Relaxed structures from a DFT study of a C vacancy near the interface of SiO2 on the polar faces of 4H-SiC (model 3)

They can include metastable forms and reference structures, such as a clean host or a free molecule. Learned potentials proposed many of the starting structures, and made any amorphous part.

A periodic cell (C90H8O62Si119, charge -4), relaxed in r2SCAN:
279
Lattice="11.0972 0 0 -0.4268 11.089 0 -0.2774 0.1456 26.3739" pbc="T T T"
C 4.108 4.506 0.615
C 3.325 7.5 0.581
C 5.068 1.541 0.706
C 1.952 2.163 0.726
C 10.028 2.93 0.686
C 7.088 3.827 0.685
C 1.134 5.175 0.738
C 5.626 9.713 0.709
C -0.388 11.084 0.663
C 9.304 5.934 0.79
C 6.318 6.732 0.776
C 0.376 8.133 0.8
C 8.576 8.887 0.834
C 2.456 10.41 0.824
Si 9.223 1.095 0.959
Si 3.717 2.739 1.226
Si 6.832 2.048 1.335
Si 0.647 3.417 1.301
Si 8.828 4.209 1.304
Si 5.832 5.009 1.315
Si 2.85 5.736 1.256
Si 8.048 7.175 1.346
Si 5.07 7.995 1.312
Si 4.24 10.904 1.277
Si -0.102 6.428 1.364
Si 2.06 8.66 1.36
Si 10.27 9.435 1.386
Si 7.377 10.236 1.426
Si 1.572 0.522 1.573
C 9.665 1.257 3.211
C 6.694 2.039 3.247
C 3.704 2.76 3.157
C 0.716 3.476 3.204
C 8.834 4.222 3.21
C 5.841 4.984 3.204
C 2.869 5.727 3.171
C -0.105 6.445 3.25
C 8.016 7.201 3.235
C 5.012 7.945 3.205
C 4.171 10.889 3.197
C 2.046 8.66 3.253
C 10.179 9.421 3.279
C 7.175 10.136 3.296
C 1.593 0.535 3.377
Si 6.307 0.301 3.847
Si 8.426 2.483 3.839
Si 5.416 3.253 3.827
Si 2.427 3.986 3.805
Si 10.544 4.715 3.846
Si 7.569 5.462 3.838
Si 4.571 6.217 3.828
Si 3.323 1.043 3.861
Si 0.246 1.765 3.855
Si 1.6 6.94 3.863
Si 9.723 7.693 3.872
Si 6.728 8.425 3.859
Si 3.744 9.172 3.856
Si 0.763 9.884 3.927
Si 8.88 10.664 3.882
C 6.293 0.293 5.746
C 5.419 3.262 5.732
C 2.442 3.996 5.721
C 10.557 4.73 5.749
C 7.565 5.467 5.738
C 4.572 6.214 5.73
C 3.318 1.044 5.758
C 0.309 1.779 5.766
C 8.421 2.514 5.753
C 1.601 6.946 5.761
C 9.713 7.687 5.768
C 6.714 8.412 5.755
C 3.735 9.169 5.755
C 0.76 9.896 5.805
C 8.868 10.635 5.783
Si 1.599 0.553 6.39
Si 9.704 1.282 6.379
Si 6.71 2.027 6.355
Si 3.724 2.774 6.368
Si 0.739 3.5 6.377
Si 8.849 4.234 6.366
Si 5.852 4.981 6.358
Si 2.874 5.713 6.375
Si -0.108 6.455 6.388
Si 8 7.189 6.377
Si 5.007 7.93 6.377
Si 2.034 8.666 6.405
Si 10.142 9.41 6.407
Si 7.15 10.143 6.366
Si 4.163 10.894 6.377
C 6.707 2.024 8.24
C 8.861 4.248 8.247
C 5.854 4.984 8.243
C 7.143 10.142 8.245
C 1.597 0.552 8.287
C 9.71 1.284 8.26
C 3.719 2.774 8.254
C 0.746 3.508 8.275
C 2.875 5.716 8.271
C -0.1 6.467 8.281
C 8.008 7.197 8.26
C 5.001 7.926 8.264
C 2.027 8.668 8.295
C 10.149 9.415 8.289
C 4.149 10.888 8.259
Si 10.98 0.056 8.927
Si 8 0.783 8.857
Si 4.99 1.534 8.873
Si 2.026 2.28 8.923
Si 10.129 3.008 8.9
Si 7.149 3.761 8.863
Si 4.152 4.488 8.912
Si 1.17 5.232 8.922
Si 9.29 5.969 8.908
Si 6.3 6.704 8.891
Si 3.298 7.433 8.929
Si 0.32 8.189 8.948
Si 8.441 8.926 8.903
Si 5.436 9.653 8.881
Si 2.444 10.398 8.914
C 7.995 0.776 10.717
C 4.977 1.528 10.748
C 7.155 3.762 10.724
C 10.977 0.067 10.83
C 2.032 2.287 10.827
C 10.126 3.007 10.783
C 4.152 4.492 10.808
C 1.166 5.239 10.819
C 9.305 5.974 10.787
C 6.307 6.705 10.762
C 3.288 7.43 10.836
C 8.455 8.931 10.775
C 5.433 9.646 10.761
C 2.437 10.399 10.808
C 0.324 8.204 10.868
Si 6.711 2.023 11.274
Si 1.591 0.558 11.441
Si 9.657 1.294 11.433
Si 0.723 3.515 11.428
Si 8.847 4.255 11.422
Si 5.892 4.98 11.408
Si 8.023 7.192 11.435
Si 5.022 7.91 11.399
Si 7.157 10.142 11.363
Si 4.157 10.882 11.382
Si 3.75 2.778 11.48
Si 2.864 5.695 11.487
Si -0.109 6.473 11.482
Si 2.035 8.688 11.5
Si 10.131 9.44 11.508
C 6.696 1.978 13.058
C 5.872 4.958 13.225
C 8.045 7.22 13.246
C 7.131 10.129 13.224
C 1.594 0.583 13.328
C 9.608 1.288 13.339
C 0.703 3.518 13.306
C 8.869 4.245 13.253
C 5.023 7.879 13.268
C 4.164 10.866 13.258
C 3.773 2.765 13.435
C 2.85 5.674 13.436
C -0.081 6.487 13.396
C 2.068 8.709 13.447
C 10.156 9.469 13.479
Si 6.305 0.322 13.726
Si 0.217 1.796 13.837
Si 6.764 8.36 13.787
Si 3.35 1.021 13.897
Si 8.224 2.62 13.923
Si 5.664 3.248 13.949
Si 10.492 4.76 13.916
Si 4.637 6.125 13.864
Si 2.387 3.904 14.031
Si 1.628 6.976 14.046
Si 9.662 7.687 13.977
Si 3.851 9.145 13.966
Si 8.767 10.665 13.968
Si 0.792 9.989 14.063
Si 7.533 5.288 14.267
C 7.062 3.362 15.207
O 6.343 0.398 15.356
O 6.715 8.33 15.424
O 3.417 0.849 15.53
O 0.084 1.871 15.463
O 4.706 5.971 15.494
H 9.629 7.638 15.465
O 10.382 4.836 15.576
O 4.2 9.112 15.617
O 8.439 10.697 15.614
O 2.071 3.624 15.689
O 1.755 7.139 15.706
O 1.019 10.232 15.727
H 7.114 3.529 16.269
Si 7.064 11.083 16.4
Si 1.019 2.647 16.517
Si 5.568 8.748 16.467
Si 2.405 0.17 16.579
Si 4.736 6.057 17.075
Si 10.589 4.889 17.157
O 1.7 1.435 17.34
Si 1.901 6.763 17.267
O 6.309 9.937 17.302
O 7.795 1.228 17.383
O 5.287 7.526 17.5
O 0.049 3.418 17.569
O 3.226 5.923 17.611
O 0.662 5.857 17.653
O 5.54 4.843 17.766
O 2.764 10.579 17.815
O 9.396 5.497 18.089
O 1.857 7.927 18.404
Si 7.577 1.649 18.892
O 7.091 3.189 19.049
Si 5.783 4.133 19.185
O 10.563 7.726 19.445
Si 2.624 10.599 19.421
Si 9.68 6.347 19.462
O 6.472 0.713 19.646
O 9.011 1.451 19.619
O 4.517 3.236 19.663
Si 0.972 8.286 19.72
O 1.201 9.901 19.844
O 3.861 9.676 19.932
O 8.219 6.795 19.966
O 3.122 1 20.081
O 6.045 5.292 20.28
O 5.93 7.959 20.441
O 10.429 5.331 20.487
Si 6.814 6.639 20.729
Si 3.897 2.241 20.791
Si 4.834 8.995 21.024
Si 9.18 1.552 21.218
O 1.447 7.699 21.171
Si 6.325 0.655 21.272
O 9.681 3.026 21.553
O 5.091 1.611 21.696
O 10.239 0.469 21.773
O 2.945 3.099 21.775
Si 10.358 4.443 21.83
O 5.625 10.22 21.75
O 7.704 1.253 21.852
O 3.915 8.146 22.029
O 2.838 5.74 22.084
O 7.118 6.474 22.305
Si 2.553 7.326 22.304
O 0.713 4.237 22.477
Si 2.314 4.312 22.646
O 9.417 5.189 22.882
O 8.873 9.636 23.249
Si 9.65 11.054 23.309
Si 8.161 5.999 23.439
O 2.145 7.671 23.859
O 0.001 11.027 24.02
O 9.172 1.007 24.095
O 2.676 4.258 24.226
O 8.799 7.283 24.157
Si 8.19 8.742 24.41
O 6.58 8.679 24.505
O 7.347 2.583 24.59
O 5.189 3.958 24.643
O 7.431 5.184 24.584
O 4.146 9.139 24.714
O 4.153 6.394 24.753
O 6.241 11.202 24.808
Si 3.92 4.817 25.14
Si 3.305 7.776 25.068
Si 7.945 1.172 25.187
Si 6.707 3.893 25.231
Si 5.57 9.77 25.245
Si 0.859 0.337 25.541
O 1.404 1.923 25.67
O 8.672 9.344 25.806
O 1.818 10.518 25.754
H 4.816 1.651 25.983
H 9.815 3.215 25.967
H 0.801 5.344 26.013
H 9.057 6.105 26.074
H 6.069 6.863 26.056
H 0.089 8.301 26.077

A periodic cell (C90H8O62Si119, charge -4), relaxed in r2SCAN:
279
Lattice="11.0972 0 0 -0.4268 11.089 0 -0.2774 0.1456 26.3739" pbc="T T T"
C 4.113 4.511 0.614
C 3.279 7.485 0.567
C 5.496 9.723 0.6
C 4.933 1.565 0.711
C 7.11 3.737 0.73
C 6.316 6.739 0.749
C 0.107 0.051 0.756
C 1.931 2.212 0.766
C 10.063 2.96 0.752
C 1.131 5.214 0.751
C 9.274 5.984 0.798
C 0.342 8.172 0.803
C 8.527 9.078 0.761
C 2.429 10.419 0.842
Si 7.368 10.747 1.02
Si 9.749 1.146 1.336
Si 3.679 2.78 1.253
Si 0.672 3.482 1.342
Si 8.818 4.235 1.336
Si 5.852 5 1.311
Si 2.854 5.754 1.259
Si 8.024 7.297 1.329
Si 5.048 8.03 1.258
Si 4.204 10.897 1.251
Si 6.674 1.917 1.368
Si -0.12 6.465 1.369
Si 2.037 8.67 1.357
Si 10.234 9.468 1.396
Si 1.648 0.556 1.62
C 3.715 2.8 3.18
C 0.742 3.53 3.237
C 8.848 4.269 3.229
C 5.854 5.024 3.198
C 2.885 5.764 3.174
C 8.018 7.263 3.217
C 5.021 7.993 3.168
C 7.198 10.255 3.18
C 4.18 10.923 3.188
C 9.761 1.321 3.268
C 6.703 2.074 3.261
C -0.1 6.485 3.254
C 2.049 8.693 3.251
C 10.184 9.463 3.281
C 1.626 0.576 3.413
Si 6.33 0.323 3.831
Si 8.436 2.535 3.848
Si 5.433 3.299 3.836
Si 2.454 4.036 3.83
Si 7.574 5.523 3.831
Si 4.592 6.27 3.814
Si 6.746 8.535 3.779
Si 3.756 9.21 3.841
Si 3.359 1.076 3.883
Si 0.321 1.825 3.926
Si 10.558 4.764 3.866
Si 1.611 6.976 3.864
Si 9.724 7.737 3.868
Si 0.773 9.917 3.934
Si 8.866 10.693 3.864
C 6.301 0.328 5.743
C 5.435 3.3 5.737
C 2.461 4.036 5.739
C 7.577 5.51 5.732
C 4.589 6.256 5.721
C 6.728 8.47 5.712
C 3.745 9.205 5.747
C 3.339 1.079 5.775
C 0.339 1.821 5.806
C 8.438 2.544 5.75
C 10.572 4.767 5.762
C 1.613 6.98 5.762
C 9.724 7.726 5.764
C 0.773 9.932 5.81
C 8.881 10.678 5.772
Si 1.624 0.583 6.409
Si 9.722 1.315 6.388
Si 6.721 2.055 6.354
Si 3.743 2.81 6.38
Si 0.76 3.545 6.401
Si 8.86 4.274 6.365
Si 5.866 5.022 6.356
Si 2.894 5.754 6.378
Si -0.096 6.495 6.391
Si 8.005 7.239 6.359
Si 5.028 7.974 6.357
Si 2.049 8.7 6.404
Si 10.152 9.448 6.404
Si 7.16 10.185 6.355
Si 4.182 10.925 6.38
C 6.72 2.054 8.24
C 8.87 4.278 8.245
C 5.866 5.016 8.241
C 8.016 7.233 8.247
C 7.156 10.173 8.239
C 1.614 0.58 8.3
C 9.723 1.314 8.264
C 3.733 2.804 8.263
C 0.761 3.543 8.289
C 2.89 5.75 8.273
C -0.088 6.5 8.282
C 5.017 7.96 8.253
C 2.041 8.699 8.295
C 10.16 9.448 8.287
C 4.164 10.916 8.263
Si 10.993 0.085 8.93
Si 8.011 0.811 8.858
Si 5.004 1.561 8.878
Si 2.042 2.309 8.932
Si 10.14 3.039 8.902
Si 7.158 3.79 8.861
Si 4.166 4.519 8.916
Si 1.184 5.267 8.926
Si 9.298 6.002 8.9
Si 6.312 6.736 8.885
Si 3.314 7.465 8.926
Si 0.332 8.221 8.947
Si 8.451 8.958 8.899
Si 5.452 9.682 8.88
Si 2.462 10.424 8.921
C 8.005 0.798 10.719
C 7.162 3.784 10.723
C -0.109 0.091 10.832
C 4.989 1.551 10.754
C 2.045 2.31 10.832
C 10.137 3.03 10.783
C 4.162 4.515 10.812
C 1.177 5.264 10.82
C 9.313 5.998 10.78
C 6.317 6.728 10.758
C 3.3 7.454 10.835
C 8.465 8.955 10.771
C 5.446 9.668 10.762
C 2.453 10.421 10.814
C 0.336 8.229 10.866
Si 6.722 2.044 11.28
Si 1.604 0.579 11.442
Si 9.667 1.317 11.434
Si 0.734 3.537 11.428
Si 8.854 4.278 11.415
Si 5.903 5.003 11.409
Si 8.032 7.216 11.43
Si 5.033 7.932 11.398
Si 7.167 10.165 11.367
Si 4.173 10.904 11.391
Si 3.763 2.799 11.488
Si 2.875 5.718 11.488
Si -0.101 6.496 11.477
Si 2.048 8.709 11.5
Si 10.141 9.461 11.504
C 6.707 1.994 13.065
C 8.873 4.262 13.242
C 5.882 4.975 13.227
C 8.052 7.236 13.24
C 7.141 10.145 13.231
C 1.607 0.596 13.325
C 9.617 1.304 13.34
C 0.712 3.532 13.304
C 5.032 7.894 13.268
C 4.181 10.883 13.271
C 3.784 2.779 13.448
C 2.857 5.69 13.436
C -0.076 6.501 13.39
C 2.078 8.723 13.447
C 10.164 9.482 13.468
Si 6.322 0.341 13.746
Si 0.229 1.807 13.832
Si 6.773 8.374 13.787
Si 3.36 1.031 13.909
Si 8.236 2.639 13.922
Si 10.497 4.77 13.903
Si 4.643 6.14 13.865
Si 5.678 3.265 13.956
Si 2.395 3.918 14.036
Si 1.63 6.99 14.041
Si 9.669 7.702 13.972
Si 3.861 9.159 13.969
Si 8.78 10.677 13.968
Si 0.795 10.001 14.053
Si 7.545 5.309 14.261
C 7.079 3.379 15.212
O 6.386 0.426 15.38
O 6.722 8.328 15.424
O 3.418 0.83 15.541
O 0.103 1.862 15.457
O 4.704 5.975 15.495
H 9.637 7.654 15.46
O 10.369 4.816 15.557
O 4.211 9.117 15.619
O 8.463 10.689 15.616
O 2.074 3.629 15.694
O 1.736 7.145 15.702
O 0.996 10.237 15.716
H 7.135 3.549 16.274
Si 7.099 11.073 16.421
Si 1.028 2.64 16.516
Si 5.576 8.741 16.469
Si 2.389 0.155 16.579
Si 10.559 4.855 17.138
Si 4.716 6.055 17.077
O 1.711 1.432 17.343
Si 1.862 6.744 17.256
O 6.321 9.926 17.304
O 7.888 1.167 17.452
O 5.286 7.518 17.502
O 0.031 3.392 17.556
O 0.63 5.826 17.626
O 3.202 5.932 17.604
O 5.489 4.82 17.766
O 2.697 10.504 17.81
O 9.348 5.447 18.053
O 1.781 7.887 18.409
Si 7.586 1.626 18.939
O 7.028 3.143 19.012
Si 5.704 4.056 19.162
Si 2.571 10.487 19.416
Si 9.637 6.214 19.47
O 10.487 7.617 19.476
O 4.45 3.121 19.6
O 6.501 0.656 19.674
Si 0.895 8.194 19.735
O 8.985 1.55 19.758
O 3.826 9.565 19.896
O 1.148 9.805 19.878
O 3.059 0.89 20.063
O 8.182 6.588 20.053
O 5.936 5.175 20.304
O 10.45 5.124 20.376
O 5.899 7.822 20.502
Si 3.837 2.14 20.746
Si 6.752 6.479 20.788
Si 4.785 8.886 21.011
O 1.367 7.571 21.167
Si 6.269 0.572 21.291
Si 9.067 1.599 21.368
O 5.013 1.512 21.665
O 2.898 3.006 21.729
O 5.59 10.117 21.701
O 9.496 3.078 21.814
Si 10.365 4.431 21.833
O 10.108 0.51 21.934
O 7.589 1.231 21.945
O 3.824 8.068 22.006
O 2.816 5.641 22.061
Si 2.485 7.216 22.291
O 7.031 6.25 22.366
O 0.703 4.132 22.485
Si 2.312 4.212 22.633
O 9.579 5.476 22.753
O 8.906 9.445 23.216
Si 8.18 5.86 23.433
Si 9.512 10.944 23.413
O 2.031 7.511 23.845
O -0.134 11.081 24.114
O 2.743 4.137 24.197
O 8.887 0.666 24.288
O 8.544 7.139 24.306
O 7.755 4.715 24.45
Si 8.122 8.671 24.423
O 5.707 11.127 24.415
O 6.521 8.72 24.537
O 3.983 9.003 24.593
O 5.287 4.004 24.651
O 4.102 6.334 24.734
O 7.201 2.269 24.91
Si 3.194 7.667 25.048
Si 3.946 4.761 25.131
Si 5.335 9.714 25.148
Si 7.485 0.697 25.172
Si 6.763 3.741 25.28
Si 0.832 0.413 25.582
O 1.362 1.996 25.706
O 8.779 9.268 25.749
O 1.77 10.577 25.774
H 4.724 1.695 25.99
H 9.808 3.124 26.028
H 0.798 5.361 26.025
H 6.073 6.878 26.028
H 9.045 6.136 26.083
H 0.052 8.337 26.081

A periodic cell (C90H8O62Si119, charge -3, net moment 1 μB), relaxed in r2SCAN:
279
Lattice="11.0972 0 0 -0.4268 11.089 0 -0.2774 0.1456 26.3739" pbc="T T T"
C 8.455 8.958 0.433
Si 10.253 9.437 0.429
C 0.178 0.1 0.585
C 7.118 3.709 0.636
C 4.118 4.517 0.607
C 3.314 7.498 0.559
C 0.42 8.092 0.605
C 5.572 9.763 0.633
C 4.943 1.564 0.687
C 10.062 2.891 0.73
C 1.143 5.191 0.736
C 6.327 6.718 0.73
C 1.983 2.229 0.801
C 9.298 5.948 0.768
C 2.463 10.422 0.79
Si 2.864 5.754 1.25
Si 8.05 7.282 1.247
Si 7.422 10.473 1.239
Si 9.798 1.039 1.294
Si 6.697 1.903 1.282
Si 3.709 2.789 1.272
Si 0.681 3.46 1.338
Si 8.835 4.2 1.286
Si 5.866 4.986 1.275
Si -0.105 6.455 1.335
Si 5.079 8.013 1.25
Si 2.041 8.674 1.306
Si 4.218 10.91 1.258
Si 1.656 0.526 1.576
C 9.773 1.286 3.224
C 6.732 2.051 3.206
C 3.745 2.791 3.182
C 0.755 3.516 3.226
C 8.863 4.246 3.187
C 5.879 5.001 3.166
C 2.901 5.755 3.159
C -0.082 6.478 3.217
C 8.041 7.249 3.161
C 5.04 7.982 3.153
C 2.058 8.688 3.203
C 10.189 9.437 3.237
C 7.224 10.221 3.16
C 4.196 10.916 3.179
C 1.635 0.557 3.373
Si 6.347 0.317 3.801
Si 8.461 2.51 3.804
Si 5.464 3.28 3.809
Si 2.47 4.025 3.811
Si 10.573 4.758 3.829
Si 7.601 5.513 3.783
Si 4.611 6.251 3.785
Si 1.621 6.974 3.828
Si 9.752 7.765 3.799
Si 6.771 8.489 3.762
Si 3.76 9.197 3.812
Si 8.942 10.637 3.815
Si 3.362 1.062 3.859
Si 0.334 1.803 3.889
Si 0.735 9.888 3.863
C 6.327 0.313 5.716
C 8.459 2.53 5.718
C 5.462 3.285 5.716
C 2.48 4.025 5.721
C 10.59 4.757 5.734
C 7.598 5.499 5.699
C 4.611 6.242 5.697
C 1.631 6.973 5.735
C 9.74 7.704 5.734
C 6.751 8.458 5.691
C 3.762 9.192 5.723
C 8.892 10.667 5.748
C 3.354 1.066 5.755
C 0.354 1.804 5.778
C 0.793 9.921 5.778
Si 6.747 2.041 6.324
Si 3.763 2.796 6.35
Si 8.88 4.262 6.328
Si 5.891 5.009 6.323
Si 2.91 5.747 6.346
Si 8.035 7.225 6.325
Si 5.047 7.963 6.327
Si 7.188 10.173 6.333
Si 4.2 10.912 6.349
Si 1.637 0.561 6.376
Si 9.737 1.296 6.355
Si 0.776 3.531 6.365
Si -0.082 6.487 6.354
Si 2.061 8.695 6.371
Si 10.169 9.431 6.357
C 9.743 1.301 8.246
C 6.744 2.038 8.221
C 3.757 2.791 8.242
C 8.892 4.266 8.222
C 5.889 5.006 8.221
C 8.036 7.222 8.229
C 5.039 7.951 8.235
C 7.179 10.159 8.233
C 4.188 10.906 8.245
C 1.634 0.568 8.283
C 0.782 3.532 8.265
C 2.911 5.741 8.251
C -0.065 6.49 8.261
C 2.062 8.69 8.278
C 10.176 9.435 8.27
Si 8.034 0.798 8.84
Si 7.18 3.774 8.828
Si -0.082 0.071 8.903
Si 5.028 1.551 8.854
Si 2.063 2.297 8.901
Si 10.165 3.024 8.867
Si 4.184 4.508 8.879
Si 1.205 5.257 8.896
Si 9.321 5.995 8.865
Si 6.334 6.729 8.854
Si 3.335 7.457 8.899
Si 0.353 8.213 8.919
Si 8.472 8.94 8.883
Si 5.474 9.672 8.862
Si 2.484 10.415 8.896
C 8.028 0.787 10.716
C 5.016 1.544 10.743
C 7.186 3.772 10.701
C 6.341 6.725 10.74
C -0.086 0.081 10.822
C 2.068 2.302 10.816
C 10.164 3.017 10.758
C 4.181 4.505 10.787
C 1.203 5.256 10.805
C 9.339 5.995 10.759
C 3.325 7.446 10.822
C 8.483 8.936 10.79
C 5.469 9.661 10.759
C 2.481 10.415 10.802
C 0.36 8.223 10.854
Si 6.747 2.035 11.271
Si 5.914 4.998 11.347
Si 1.631 0.571 11.422
Si 9.692 1.307 11.413
Si 0.761 3.53 11.403
Si 8.891 4.268 11.35
Si 8.052 7.195 11.415
Si 5.053 7.926 11.384
Si 7.186 10.157 11.367
Si 4.199 10.901 11.38
Si 3.785 2.791 11.459
Si 2.9 5.714 11.467
Si -0.069 6.49 11.453
Si 2.073 8.705 11.48
Si 10.168 9.455 11.492
C 6.738 2.001 13.073
C 8.917 4.269 13.183
C 5.896 4.989 13.172
C 1.634 0.595 13.314
C 9.643 1.307 13.335
C 0.737 3.529 13.29
C 8.064 7.179 13.28
C 5.056 7.89 13.267
C 7.166 10.137 13.252
C 4.216 10.889 13.273
C 3.812 2.783 13.437
C 2.889 5.688 13.438
C -0.044 6.499 13.38
C 2.105 8.726 13.434
C 10.182 9.479 13.473
Si 6.351 0.35 13.768
Si 0.262 1.803 13.822
Si 6.785 8.369 13.806
Si 3.386 1.032 13.902
Si 8.289 2.652 13.89
Si 5.687 3.287 13.922
Si 10.533 4.769 13.886
Si 4.666 6.138 13.87
Si 2.418 3.919 14.028
Si 1.665 6.996 14.033
Si 9.714 7.698 13.978
Si 3.884 9.164 13.959
Si 8.804 10.683 13.987
Si 7.569 5.3 14.054
Si 0.826 10 14.051
C 7.15 3.567 15.153
O 6.453 0.528 15.403
O 0.132 1.856 15.445
O 6.746 8.29 15.444
O 3.447 0.841 15.536
O 10.316 4.821 15.539
O 4.823 5.928 15.501
H 9.683 7.65 15.466
O 4.245 9.133 15.607
O 8.484 10.725 15.643
O 2.088 3.635 15.681
O 1.773 7.165 15.692
O 1.035 10.24 15.712
H 7.178 3.639 16.233
Si 1.051 2.639 16.506
Si 5.59 8.739 16.473
Si 7.127 11.107 16.465
Si 2.423 0.161 16.579
Si 10.564 4.851 17.121
Si 4.746 6.04 17.092
Si 1.883 6.742 17.244
O 1.737 1.439 17.338
O 6.325 9.94 17.293
O 0.041 3.389 17.531
O 5.28 7.522 17.5
O 7.906 1.143 17.579
O 0.642 5.823 17.575
O 3.217 5.902 17.556
O 2.734 10.528 17.819
O 5.524 4.85 17.862
O 9.365 5.419 18.06
O 1.812 7.86 18.419
Si 7.601 1.622 19.066
O 7.045 3.137 19.109
Si 5.739 4.093 19.271
Si 2.561 10.506 19.424
Si 9.611 6.186 19.49
O 10.521 7.55 19.475
O 4.484 3.154 19.705
Si 0.902 8.192 19.73
O 6.534 0.656 19.837
O 1.126 9.817 19.824
O 3.796 9.575 19.931
O 8.934 1.486 19.977
O 8.153 6.657 19.973
O 3.086 0.905 20.091
O 5.999 5.201 20.417
O 5.874 7.867 20.44
O 10.277 5.056 20.463
Si 3.817 2.164 20.814
Si 6.779 6.574 20.808
Si 4.744 8.859 21.028
O 1.358 7.636 21.187
Si 6.185 0.518 21.403
Si 9.142 1.485 21.57
O 4.995 1.532 21.762
O 2.853 3.009 21.78
O 5.489 10.088 21.8
O 9.423 3.002 22.004
Si 10.249 4.406 21.952
O 3.831 7.998 22.013
O 10.05 0.335 22.12
O 2.707 5.641 22.051
O 7.535 1.094 22.28
Si 2.451 7.222 22.314
O 7.115 6.522 22.377
O 0.624 4.108 22.511
Si 2.227 4.222 22.663
O 9.507 5.465 22.884
O 8.284 9.797 23.409
Si 8.187 6.138 23.53
Si 9.579 10.82 23.755
O 2.038 7.572 23.86
O 0.427 0.398 23.997
Si 7.492 1.038 24.083
O 2.656 4.211 24.219
O 7.158 2.536 24.424
O 8.708 7.374 24.374
O 9.023 0.887 24.51
O 7.553 5.076 24.538
O 5.842 11.162 24.456
O 5.188 4.012 24.612
O 4.004 9.088 24.626
O 4.095 6.369 24.713
O 6.511 8.654 24.696
Si 8.178 8.864 24.833
Si 3.225 7.721 25.047
O 9.863 9.597 25.006
Si 3.888 4.803 25.13
Si 6.699 3.878 25.181
Si 5.405 9.711 25.186
Si 0.993 0.618 25.479
O 1.524 2.164 25.709
O 1.865 10.691 25.716
H 0.377 7.983 25.934
H 4.69 1.686 25.965
H 9.832 3.054 26.005
H 0.815 5.333 26.011
H 6.064 6.872 26.01
H 9.093 6.108 26.055
